formula, symmetry, system, method, remark, result
Si4O5N2 film on the Si(001) substrate, -, O atom (bonded to 2 Si at 1.62 to 1.64 Å with an angle of 136°; 2.7 Å from the defect's centre; 0.1 Å into the Si from the interface) at interstitial O (charge 0; 0.5 Å into the Si from the interface) in a stack, HSE06 ΔSCF, atoms' shifts narrowly missed their lab check; one small model of the interface, core-level O 1s binding-energy shift (relative to the same atom without the defect) 0.25 eV
a-InZnO (In:Zn = 5:1), -, "O atom (neighbours In at 2.12 Å (which has 5 O), In at 2.17 Å (5 O), In at 2.22 Å (6 O)), undefected host, quenched structure no. 6", HSE06 ΔSCF on r2SCAN geometries, not checked against measurements; a learned potential made the glass, core-level O 1s binding-energy shift (relative to its element's mean in the defect-free film) 0.18 eV
"Hf0.5Zr0.5O2 (orthorhombic, (100) orientation) on SiO2 (amorphous)", -, O atom (bonded to 2 Si at 1.65 to 1.68 Å and 1 La at 2.48 Å; bonded to the added La; 0.6 Å into the amorphous SiO2 from the interface) at an O vacancy with 2 La in place of Hf and Zr beside it (charge 0; 0.8 Å into the orthorhombic Hf0.5Zr0.5O2 from the interface) in a stack, r2SCAN ΔSCF on HSE06 geometries, atoms' shifts narrowly missed their lab check; one small model of the interface; the alloy is an ordered stand-in; includes a wider rearrangement of the stack; atoms move off their sites, core-level O 1s binding-energy shift (relative to the same atom without the defect) -0.06 eV
a-Al2O3/a-In3GaZn2O8 stack, -, O atom (bonded to 1 W at 1.78 Å and 1 Zn at 2.15 Å with an angle of 102°; bonded to the added W; 6.3 Å into the amorphous In3GaZn2O8 from the other interface) at W on In's site with added H (charge +3; spin moment 1 μB; 7.0 Å into the amorphous In3GaZn2O8 from the interface) in a stack, HSE06 ΔSCF, atoms' shifts narrowly missed their lab check; one small model of the interface; the mean of any spin-split line; includes a wider rearrangement of the stack, core-level O 1s binding-energy shift (relative to the same atom without the defect) 1.80 eV
H–Si(110) (one Si–H bond per top-layer atom), -, "O atom (in CH3O2; bonded to H and C) of reacted HCOOH (turned into CH3O2 (with H from the slab, on Si)), adsorbate coverage of 0.80 per nm²", r2SCAN ΔSCF on r2SCAN+rVV10 geometries, not checked against measurements; other products may be lower, core-level O 1s binding-energy shift (relative to O bonded to H and C in gaseous HCOOH) -2.97 eV; initial-state part of the O 1s shift (relative to O bonded to H and C in gaseous HCOOH) -1.09 eV; final-state (screening) part of the O 1s shift (relative to O bonded to H and C in gaseous HCOOH) -1.88 eV
a-Al2O3 on (-201)-oriented β-Ga2O3, -, O atom (bonded to 3 Al at 1.74 to 1.90 Å; 2.6 Å from the defect's centre; 4.7 Å into the amorphous Al2O3 from the other interface) at an O vacancy (charge +2; 5.4 Å into the amorphous Al2O3 from the interface) in a stack, PBEsol ΔSCF on HSE06 geometries, atoms' shifts narrowly missed their lab check; one small model of the interface; the glass has partly ordered; includes a wider rearrangement of the stack; atoms move off their sites; includes this model's interface dipole, core-level O 1s binding-energy shift (relative to the mean line inside the β-Ga2O3 without the defect) 0.63 eV; initial-state part of the O 1s shift (relative to the mean line inside the β-Ga2O3 without the defect) -0.50 eV; final-state (screening) part of the O 1s shift (relative to the mean line inside the β-Ga2O3 without the defect) 1.13 eV
a-Al2O3/a-SiO2 stack, -, O atom (bonded to 2 Si at 1.61 to 1.63 Å with an angle of 151°; 3.6 Å from the defect's centre; 5.4 Å into the amorphous SiO2 from the interface) at interstitial H (charge +1; 3.3 Å into the amorphous SiO2 from the interface) in a stack, PBEsol ΔSCF on HSE06 geometries, atoms' shifts narrowly missed their lab check; one small model of the interface; includes this model's interface dipole, core-level O 1s binding-energy shift (relative to the mean line inside the amorphous Al2O3 without the defect) 1.20 eV; initial-state part of the O 1s shift (relative to the mean line inside the amorphous Al2O3 without the defect) 0.66 eV; final-state (screening) part of the O 1s shift (relative to the mean line inside the amorphous Al2O3 without the defect) 0.54 eV
Al2O3 film on the Si(001) substrate, -, O atom (bonded to 3 Al at 1.79 to 1.93 Å; 2.5 Å from the defect's centre; 4.6 Å into the amorphous Al2O3 from the interface) at an O vacancy (charge 0; 4.3 Å into the amorphous Al2O3 from the interface) in a stack, PBEsol ΔSCF on HSE06 geometries, atoms' shifts narrowly missed their lab check; one small model of the interface, core-level O 1s binding-energy shift (relative to the same atom without the defect) 0.07 eV; initial-state part of the O 1s shift (relative to the same atom without the defect) 0.30 eV; final-state (screening) part of the O 1s shift (relative to the same atom without the defect) -0.23 eV
HfO2 on (0001) GaN, -, O atom (bonded to 3 Hf at 2.05 to 2.14 Å; 3.0 Å from the defect's centre; 1.5 Å into the amorphous HfO2 from the interface at the N face (000-1) of GaN) at an N dangling bond (backed by three Ga) (charge -1; 1.1 Å into the GaN from the interface at the N face (000-1) of GaN) in a stack, HSE06 ΔSCF, atoms' shifts narrowly missed their lab check; one small model of the interface, core-level O 1s binding-energy shift (relative to the same atom without the defect) -0.19 eV
cubic Y2O3, #206, "zirconium-on-yttrium substitution next to the oxygen self-interstitial, charge +1, on the Y site with 6 O at 2.25 to 2.33 Å, atom: O with 1 O at 1.48 Å, 1 Zr at 2.14 Å and 2 Y at 2.28 to 2.45 Å, part of the defect", HSE06 ΔSCF on r2SCAN geometries, such values missed their lab check, core-level O 1s binding-energy shift (relative to the perfect crystal) 3.43 eV
bare Mo(110), -, "O atom (bonded to C and Hf, and to Mo of the surface) of intact adsorbed Hf(MeCp)2Me(OMe), coverage 0.65 per nm²", r2SCAN ΔSCF on r2SCAN+rVV10 geometries, "not checked against measurements; partly dissociated, with a bond stretched by over 18%; at best metastable, as a reacted form is lower", "core-level O 1s binding-energy shift (relative to O bonded to C and Hf in gaseous Hf(MeCp)2Me(OMe), after adding the adsorbate-free surface's work function) 0.33 eV; initial-state part of the O 1s shift (relative to O bonded to C and Hf in gaseous Hf(MeCp)2Me(OMe), after adding the adsorbate-free surface's work function) 2.57 eV; final-state (screening) part of the O 1s shift (relative to O bonded to C and Hf in gaseous Hf(MeCp)2Me(OMe), after adding the adsorbate-free surface's work function) -2.24 eV"
amorphous 1:3:6 indium-gallium-zinc oxide, -, hydroxyl's O at interstitial H (charge +1), HSE06 ΔSCF on r2SCAN geometries, "a learned potential made the glass; without the cell's charged background, about 0.2 eV higher per unit of positive charge; some sites aren't minima in HSE06; some sites include a lasting rearrangement of the glass", "core-level O 1s binding-energy shift (relative to its element's mean in the defect-free film, mean over the 6 sites where it's bonded to 1 In and 2 Zn) 1.19 eV; core-level O 1s binding-energy shift (relative to its element's mean in the defect-free film, mean over the 8 sites where it's bonded to 3 Zn) 1.60 eV"
"SiO2(101) (α-cristobalite, single SiOH: 4.9 nm⁻²)", -, "O atom (in a molecule with no bond to the surface; bonded to B and C; accepting an H bond from O; one of 3 alike) of intact adsorbed B(OMe)3, adsorbate coverage of 0.61 per nm²", HSE06 ΔSCF on r2SCAN+rVV10 geometries, not checked against measurements, core-level O 1s binding-energy shift (relative to O bonded to B and C in gaseous B(OMe)3) 0.71 eV
hydroxylated hexagonal La2O3(0001) with a surface OH concentration of 10.0 × 10¹⁴ cm⁻², -, "O atom (in CHO2; bonded to C, and to 2 La of the surface; accepting an H bond from O) of the adsorbed product of the step OH* + HCOOH → O2CH* + H2O, adsorbate coverage of 0.83 per nm²", HSE06 ΔSCF on r2SCAN+rVV10 geometries, "its lab check passed, but had no case like this; one of several forms of this termination; the surface is metastable, as it has a lower form; the substrate's O line converged slowly; the product may have lower forms; a little less sure, as it converged slowly", core-level O 1s binding-energy shift (relative to the substrate's own line) 3.85 eV
surface-hydroxylated anatase TiO2(001) (4.7 OH_t/nm²), -, "O atom (in C12H21O2Ti; bonded to C and Ti; accepting an H bond from O; one of 2 alike) of the adsorbed product of the step O-H* + Ti(C5Me5)(OMe)3 → O-Ti(C5Me5)(OMe)2* + MeOH, adsorbate coverage of 0.78 per nm²", r2SCAN ΔSCF on r2SCAN+rVV10 geometries, not checked against measurements; the real surface's full reconstruction is left out; the product may have lower forms, core-level O 1s binding-energy shift (relative to O bonded to C and Ti in gaseous Ti(C5Me5)(OMe)3) 0.17 eV; initial-state part of the O 1s shift (relative to O bonded to C and Ti in gaseous Ti(C5Me5)(OMe)3) 1.21 eV; final-state (screening) part of the O 1s shift (relative to O bonded to C and Ti in gaseous Ti(C5Me5)(OMe)3) -1.04 eV
clean monoclinic ZrO2(-111) surface, -, "O atom (bonded to Mo) of intact adsorbed MoOCl4, adsorbate coverage of 0.75 per nm²", HSE06 ΔSCF on r2SCAN+rVV10 geometries, "not checked against measurements; partly dissociated, with a bond stretched by over 18%", core-level O 1s binding-energy shift (relative to O bonded to Mo in gaseous MoOCl4) -2.44 eV